First-principles data

When AlGaNi2CoFeHf2 (Pmm2) (lattice fixed to that of Ti2FeCoNi2GaAl) is calculated with r2SCAN, the magnetization M is 0.37 Bohr magnetons per atom. We ran PET-MAD-S 1.6 (machine-learned potential) on MoWSe4 (Cmm2) (remark: doubtful: it includes the strain energy of another functional's geometry) and found that its ΔEf is -0.68 eV atom⁻¹. We ran rev-vdW-DF2 on GeSb2SeTe3 (Pm) (-1% biaxial strain in the (001) plane) and found that its V/N is 29.7 Å³/atom. When ZnIr2Mn (Fm-3m) is calculated with PBEsol (remark: not the ground state), the density ρ is 15.82 g cm⁻³, the avg. NN distance rNN is 2.581 Å, the lattice parameter a is 5.961 Å and the mean Zn-site bond distance (CN = 8) is 2.581 Å. When Mo2Ta3CN4 (P3m1) is calculated with PET-OMat-S (machine-learned potential), the V/N is 10.7 Å³/atom. When TaSc2C2 (C2/c) (-3% (001) biaxial strain) is calculated with HISS+SOC, the near-Fermi-level density of states (DOS, window half-width ≈ 0.2 eV) is 0.227 states/eV per atom, the strain energy Es is 32.08 meV atom⁻¹ and the half-trace of the in-plane stress tensor (compression negative) is -12.58 GPa. We ran MACE-MPA-0 (machine-learned potential) on Ni6PdFe5 (Cmmm) (-1.5% strain applied along the [100] axis) and found that its V/N is 11.7 Å³/atom. We ran HSE06 on AlN (Fm-3m) and found that its lattice parameter a is 4.031 Å, its density ρ is 4.157 g cm⁻³, its avg. NN distance rNN is 2.015 Å, its distance from aluminum to the closest atom in its first coordination shell is 2.015 Å and its maximum first-shell bond length around aluminum is 2.015 Å. As measured, it has a = 4.045 Å (rock-salt (B1), X-ray powder diffraction). As measured, AlN (P63mc) has a density of 3.23 g/cm³ (298 K). When SnTiSSe3 (Cm) (+1% (100) biaxial strain) is calculated with rev-vdW-DF2, the V/N is 23.9 Å³/atom. We ran PET-OMat-S (machine-learned potential) on PtPb4Se2Te3 (I4mm) and found that its V/N is 30.8 Å³/atom. When Al3Ni2Ir3Ti2 (P4mm) is calculated with PET-OMat-S (machine-learned potential), the lowest zone-center optical phonon frequency (negative if imaginary) is 51.94 cm^-1. We ran PBEsol on Ga5Sb2AsTe3 (Pmm2) and found that its Debye temperature ΘD from the average sound velocity is 221.7 K. We ran mBEEF on NiPtZr2Si2 (R3m) and found that its theoretical bandgap is 1.09 eV. We ran RPA@r2SCAN on Ni5Si (P-62m) and found that its ΔEf is -0.23 eV atom⁻¹. When CuTlO2 (P63/mmc) (-1.5% (0001) biaxial strain) is calculated with r2SCAN, the strain energy Es is 3.286 meV atom⁻¹ and the half-trace of the in-plane stress tensor (compression negative) is -2.147 GPa. We ran r2SCAN on IrNbSi (F-43m) and found that its CBM effective mass is 0.23 m0.